the aqueous cleavage of the Sn-O bond of SnF3-OSi(OH)3 (a cluster model of a silicate of Sn) by HF with H3O⁺, 3 further explicit waters, etchant at 1 mol/L, its parts already together, a path on which the metal first binds the new group
functional: r²SCAN-D4/SMD//B3LYP-D4
remark: this method missed its lab check; includes the metal's uptake of water; the metal may hold too few waters; forms with a further bridge, which can be much lower, were left out
Gibbs free energy of association of the separated reactants into the reactant complex at 25 °C: -87.1 kJ mol⁻¹
relative Gibbs energy of TS1 (Sn-F bond forming and H transfer, 25 °C, separated reactants taken as zero): -56.6 kJ mol⁻¹
ΔG of the first intermediate (bond unbroken, new non-aqua ligand on the metal) vs. separated reactants at 25 °C: -106.3 kJ mol⁻¹
ΔG(IM2) relative to isolated reactants (bond unbroken, new metal-bound group other than H₂O, T = 25 °C): -102.0 kJ mol⁻¹
TS3 free energy vs. free reactants (Sn-O bond rupture, 25 °C): -74.9 kJ mol⁻¹
Gibbs free energy of the product complex relative to the separated reactants at 25 °C: -112.3 kJ mol⁻¹

the aqueous cleavage of the Si-O bond of Si(NH2)3-OSiH3 (a cluster model of silicon oxynitride) by two HF, 3 further explicit waters, etchant at 1 mol/L, its parts already together, associative path
functional: LC-ωPBE-D3(BJ)/SMD//B3LYP-D4
remark: this method missed its lab check
Gibbs free energy of association of the separated reactants into the reactant complex at 25 °C: -14.3 kJ mol⁻¹
relative Gibbs energy of TS1 (Si-F bond forming and H transfer, 25 °C, separated reactants taken as zero): 2.2 kJ mol⁻¹
Gibbs free energy at 25 °C of adduct intermediate Int1 referenced to the infinitely separated reactants: -52.7 kJ mol⁻¹
Gibbs free energy change from the isolated reactants to the second transition state (hydrogen transfer) at 25 °C: -48.3 kJ mol⁻¹
relative Gibbs energy of the adduct INT2 (25 °C, separated reactants as zero): -75.9 kJ mol⁻¹
TS3 free energy referenced to the free reactants (Si-F bond making, 25 °C): -51.0 kJ mol⁻¹

the aqueous oxidation of the Ge-H bond of Ge(GeH3)3-H (a cluster model of germanium) by peracetic acid with HF, 3 further explicit waters, etchant at 1 mol/L, its parts already together, one-step oxidation
functional: r²SCAN-D4/SMD//B3LYP-D4
remark: this method missed its lab check
Gibbs free energy of association of the separated reactants into the reactant complex at 25 °C: 22.9 kJ mol⁻¹
relative free energy of the TS (Ge-H and O-O cleavage with Ge-O and H-O formation, separated reactants = 0, 25 °C): 58.6 kJ mol⁻¹
Gibbs free energy of the product complex relative to the separated reactants at 25 °C: -335.1 kJ mol⁻¹

hydrolytic Si–N scission mediated by aqueous H3PO4 in a SiF3-NHSi(NH2)3 cluster representing silicon nitride, associative attack at 1 molar etchant, with 3 more water molecules included explicitly
functional: PBE0-D3(BJ)/SMD//B3LYP-D4
remark: this method missed its lab check
Gibbs free energy of association of the separated reactants into the reactant complex at 25 °C: -12.3 kJ mol⁻¹
ΔG‡(TS1) vs. separated reactants (Si–O formation, 25 °C): 2.4 kJ mol⁻¹
Gibbs free energy at 25 °C of adduct intermediate Int1 referenced to the infinitely separated reactants: -10.1 kJ mol⁻¹
Gibbs free energy change from the isolated reactants to the second transition state (hydrogen transfer) at 25 °C: -9.2 kJ mol⁻¹
relative Gibbs energy of the adduct INT2 (25 °C, separated reactants as zero): -48.4 kJ mol⁻¹
free energy of the H-transfer transition state TS3 relative to the isolated reactants at 25 °C: -30.1 kJ mol⁻¹

Si-Si bond cleavage in SiH(SiH3)2-SiH3 (a cluster model of silicon) by HF in aqueous solution, 6 additional explicit water molecules, 1 M etchant, direct pathway without adduct formation
functional: PBE0-D3(BJ)/SMD//B3LYP-D4
remark: this method missed its lab check
Gibbs free energy of association of the separated reactants into the reactant complex at 25 °C: 29.2 kJ mol⁻¹
G_rel(TS) referenced to separated reactants, Si-F bond making, Si-Si bond breaking plus H transfer, 25 °C: 128.0 kJ mol⁻¹
Gibbs free energy of the product complex relative to the separated reactants at 25 °C: -6.8 kJ mol⁻¹

aqueous cleavage of the Si-N bond of SiCl(OH)2-NHSiH3 (a cluster model of nitride with leftover Cl) by HF with HCl, reactants plus 3 explicit H2O, preformed etchant complex conc. 1 M, associative mechanism
functional: ωB97M-V/C-PCM//B3LYP-D4
remark: this method missed its lab check
Gibbs free energy of association of the separated reactants into the reactant complex at 25 °C: 14.6 kJ mol⁻¹
ΔG‡(TS1) vs. separated reactants (Si–F formation, 25 °C): 39.7 kJ mol⁻¹
Gibbs free energy change for forming the intermediate adduct from the separated reactants at 25 °C: -26.6 kJ mol⁻¹
relative free energy of TS2 at 25 °C (Si-N cleavage, separated reactants taken as zero): -5.3 kJ mol⁻¹
Gibbs free energy of the product complex relative to the separated reactants at 25 °C: -75.2 kJ mol⁻¹

Ti(OH)2F–OTi(OH)3 + H2O (aqueous Ti–O cleavage, TiO2 cluster model), 3 extra explicit H2O, pure water, hydrolysis reaction
functional: ωB97M-V/SMD//B3LYP-D4
remark: this method missed its lab check; includes the metal's uptake of water; the metal may hold too few waters; forms with a further bridge, which can be much lower, were left out
Gibbs free energy of association of the separated reactants into the reactant complex at 25 °C: -17.9 kJ mol⁻¹
Gibbs free energy of activation for Ti–O bond cleavage at 25 °C relative to the separated reactants: 24.1 kJ mol⁻¹
Gibbs free energy of the product complex relative to the separated reactants at 25 °C: 13.3 kJ mol⁻¹

splitting of Si(OH)3–CH3 (a cluster mimicking low-k organosilica) at the Si–C bond by F⁻ in water, associative attack at 1 molar etchant, with 2 more water molecules included explicitly
functional: DLPNO-CCSD(T)/CBS//B3LYP-D4 plus ωB97M-V/SMD solvation
remark: this method missed its lab check
Gibbs free energy of association of the separated reactants into the reactant complex at 25 °C: 1.6 kJ mol⁻¹
ΔG‡(TS1) vs. separated reactants (Si–F formation, 25 °C): 46.0 kJ mol⁻¹
Gibbs free energy change for forming the intermediate adduct from the separated reactants at 25 °C: 28.8 kJ mol⁻¹
ΔG_TS2 relative to the free reactants (Si-C breaking with H transfer, T = 25 °C): 144.0 kJ mol⁻¹
Gibbs free energy of the product complex relative to the separated reactants at 25 °C: -71.1 kJ mol⁻¹